formula & symmetry & theory & remark & ratio of bulk modulus to shear modulus & P-wave velocity V$_P$ [km/s] & transverse wave speed c$_T$ [km/s] & Debye velocity [km/s] & Θ$_D$ [K] & lower limit of lattice thermal conductivity [W m⁻¹ K⁻¹] \\
\hline
langasite-type Ba$_3$Co$_3$O$_{14}$P$_2$Te & - & r2SCAN+U & - & 2.67 & 5.05 & 2.52 & 2.83 & 345 & 0.95 \\
O$_6$RuSr$_2$Ti & Fm$\bar{3}$m, #225 & r²SCAN & - & 1.84 & 7.57 & 4.25 & 4.73 & 615 & 1.7 \\
AgIn$_2$La$_2$ & C2/m, #12 & r²SCAN & metallic, and in good metals electrons carry most of the heat & 2.28 & 3.49 & 1.84 & 2.05 & 199 & 0.42 \\
Cu$_2$Ga$_2$YZr & P$\bar{6}$m2, #187 & r²SCAN & metallic, and in good metals electrons carry most of the heat & 1.59 & 5.26 & 3.07 & 3.41 & 388 & 0.93 \\
IrNi$_2$ & C2/m, #12 & r²SCAN & metallic, and in good metals electrons carry most of the heat & 2.38 & 5.18 & 2.69 & 3.01 & 391 & 1.1 \\
Ba$_2$HfN$_4$Ti & P4mm, #99 & r²SCAN & - & 2.39 & 5.03 & 2.61 & 2.92 & 339 & 0.87 \\
CoLa$_2$Si$_3$ & Fmmm, #69 & r²SCAN & metallic, and in good metals electrons carry most of the heat & 1.41 & 5.64 & 3.41 & 3.77 & 405 & 0.90 \\
La$_2$PtZn & P2$_1$/m, #11 & r²SCAN & metallic, and in good metals electrons carry most of the heat & 4.57 & 3.02 & 1.24 & 1.41 & 141 & 0.35 \\
DyPd2Ga & Pnma & r²SCAN & metallic, and in good metals electrons carry most of the heat & 3.45 & 4.04 & 1.85 & 2.08 & 236 & 0.63 \\
CuBe2GaS4 & I-42m & r²SCAN & - & 1.78 & 6.77 & 3.84 & 4.27 & 500 & 1.2 \\
FeGa$_4$RhY$_2$ & Amm2, #38 & r²SCAN & metallic, and in good metals electrons carry most of the heat & 2.01 & 4.87 & 2.66 & 2.97 & 338 & 0.83 \\
Al$_2$GaNiRh$_2$Ti$_3$ & Amm2, #38 & r²SCAN & metallic, and in good metals electrons carry most of the heat & 2.07 & 6.45 & 3.50 & 3.90 & 476 & 1.3 \\